Simulation summary

vdW-DF-cx predicts that plutonium [No. 11] (remark: doubtful) has an electronic density of states near the Fermi level (within about 0.4 eV) of 2.368 states/eV per atom, a DOS spin polarization near EF of 2.25 % and a maximum site-projected spin moment of 2.501 Bohr magnetons.
MS2 predicts that bornhardtite (tricobalt tetraselenide) (remark: doubtful: it includes the strain energy of another functional's geometry) has a formation energy from the elements of -0.36 eV/atom. When Co0.75Se (alloy, γ) is measured, the formation enthalpy is -54.5 kJ/mol (298.15 K, recalculated from 700 K with estimated heat capacity, electrochemical cell EMF).
WC predicts that Al₃Fe₂Mn [No. 65] (at 4 GPa) has a calculated energy band gap of 0.00 eV.
GGA-PBEsol gives MoSc₃N₄ [No. 13] a formation energy from the elements of -1.75 eV/atom.
DFT-LDA gives AlBiO₃ [No. 11] a formation energy from the elements of -2.27 eV/atom.
GGA-PBEsol gives Be₂Cd₃Se₅ [No. 44] a harmonic average of the effective mass of holes over crystal directions of 0.628 m_0, a Hill shear modulus of 23.80 GPa, an E_VRH of 62.77 GPa, a Voigt-Reuss-Hill Poisson ratio ν_VRH of 0.319 and an aggregate compressional wave velocity VP of 4.066 km s⁻¹.
PET-OMat-S (machine-learned potential) predicts that Cu₃LiNa₂Ge₆ [No. 155] has a lowest zone-center optical phonon frequency (negative if imaginary) of -25.18 1/cm.
r²SCAN+D3(BJ) predicts that orthorhombic mercury(II) oxide (-0.75% uniaxial strain along [100]) (remark: without LO-TO splitting) has a highest optical phonon frequency at Γ of 578 1/cm.
GGA-PBEsol predicts that GaHgZnV [No. 38] has a cell volume per atom of 15.4 Å³/atom.
SOGGA11 gives C₆H₈Cl₆Cu₂N₄ [No. 2] (remark: not the ground state) a maximum site-projected spin moment of 0.535 Bohr magnetons.
r²SCAN predicts that Mg₄RbSb₃ [No. 123] has a harmonic average of the effective mass of holes over crystal directions of 0.563 m_0.
SOGGA11 predicts that MnTe2 [Cmce] has an electronic density of states near the Fermi level (within about 0.2 eV) of 0.568 states/eV per atom, a DOS spin polarization near EF of 30.34 % and a maximum site-projected spin moment of 3.241 Bohr magnetons. In the lab, MnTe2 (cubic, Pa-3) shows an ordered moment of 5 μB (for Mn, 4.2 K).